Computed values

* tetragonal Fe-Co-Rh compound Fe5CoRh2 [I4/mmm, tetragonal]: TM (remark: doubtful: it includes the strain energy of another functional's geometry) energy of mixing from Fe5Rh3 and Fe5Co3 in the Im-3m structure 19.48 meV/atom